r2SCAN+rVV10 gives dicobalt hexacarbonyl tert-butylacetylene adsorbed on bare α-quartz SiO2(0001), closed by siloxane bridges (adsorbed without dissociation, 0.70/nm²) a surface deformation energy of 0.01 eV, an energy cost of distorting the adsorbate from its free geometry to its adsorbed geometry of 0.01 eV, an adsorbate-slab interaction energy, excluding deformation energies of -0.72 eV and a nonlocal vdW term of the adsorption energy of -0.58 eV.

r2SCAN+rVV10 predicts that MgCp2 adsorbed on Si(100)-(2×1), with one OH and one H on each dimer, and every OH on the same side of the row (adsorbed without dissociation, 0.85/nm²) has a surface deformation energy of 0.28 eV, an energy cost of distorting the adsorbate from its free geometry to its adsorbed geometry of 0.38 eV, an adsorbate-slab interaction energy, excluding deformation energies of -1.34 eV and a nonlocal vdW term of the adsorption energy of -0.47 eV.

r2SCAN+rVV10 predicts that C2H6 adsorbed on amorphous Si3N4 with 4.3 NH2 and 4.3 NH per nm² (adsorbed without dissociation, 0.86/nm²) (remark: one small patch, and a learned potential made the glass; the surface is metastable, as it has a lower form) has a surface deformation energy of 0.01 eV, an energy cost of distorting the adsorbate from its free geometry to its adsorbed geometry of 0.01 eV, an adsorbate-slab interaction energy, excluding deformation energies of -0.33 eV and a nonlocal vdW term of the adsorption energy of -0.21 eV.

r2SCAN+rVV10 predicts that SiMe4 adsorbed on bare monoclinic HfO2(-111) (coverage 0.76 per nm², intact) has a surface deformation energy of 0.08 eV, an energy cost of distorting the adsorbate from its free geometry to its adsorbed geometry of 0.07 eV, an adsorbate-slab interaction energy, excluding deformation energies of -0.85 eV and a nonlocal vdW term of the adsorption energy of -0.40 eV.